Calculated properties

## clean (100) surface of TiN, surface N atom (bonded to 5 Ti, and to Hf of the adsorbate; level with the adsorbate-free surface's top heavy atom) beside the adsorbed product of the step HfCl3* → HfCl2* + Cl* (earlier: HfCl4 dissociates at its bond to Cl), at a coverage of 0.86/nm²
r²SCAN+rVV10 results
remark: the product may have lower forms
shortest N-Ti bond distance: 2.05 Å
largest bonded N–Ti distance: 2.23 Å
surface–adsorbate N–Hf bond length: 1.99 Å